DFT results

Compound & Space group & System & Theory & Result \\
\hline
cubic KCu3VS4 & P-43m & - & SCAN & density of states N(E) averaged over approximately EF ± 0.2 eV 0.430 states/eV per atom; spin polarisation near the Fermi level 100 %; maximum atom-resolved spin moment 1.034 μ_B \\
1T-platinum diselenide & P-3m1 & -2% (0001) biaxial strain & r2SCAN & density of states N(E) averaged over approximately EF ± 0.2 eV 0.185 states/eV per atom; average vF 4.367 10⁵ m/s \\
CuAu-ordered AlGaN2 & P-4m2 & - & LDA & static relative permittivity 9.1 \\
cubic CsSnCl3 (cesium tin trichloride) & Pm-3m & in the unit cell of CsGeCl3 & PET-OMat-S (machine-learned potential) & Hill shear modulus 12.68 GPa; polycrystalline Young's modulus (Hill) 34.66 GPa; elastic modulus C11 92.80 GPa; elastic modulus C12 18.53 GPa; elastic modulus C44 4.93 GPa; ν_VRH 0.367 \\
monoclinic GeSiN2O & Cm & -2.4% (001) biaxial strain & SCAN & energy relative to the unstrained structure 13.92 meV/atom; mean biaxial stress (tension positive) -7.367 GPa \\
TeSe3 & P4/mmm & +0.8% uniaxial strain along [001] & r²SCAN+D3(BJ) & density of states N(E) averaged over approximately EF ± 0.2 eV 0.496 states/eV per atom; average vF 12.67 10⁵ m/s; uniaxial stress σ (positive in tension) 0.689 GPa \\
rhombohedral InAl3O6 & R3 & - & MACE-MPA-0 (machine-learned potential) & incompressibility 202 GPa \\
triclinic CaGe2O5 & P-1 & uniaxially strained by +3% along [010], zero transverse strain & revPBE+D3(BJ) & conduction-band effective mass 0.33 m_e \\